We ran the DFT code (rVV10) on Cu at the B site of silica chabazite containing 3 Ge and found that its binding of N2 is 71.4 kJ/mol, its binding of CO2 is 43.4 kJ/mol, its density is 1.91 g/cm³ and its largest sphere that passes is 3.2 Å.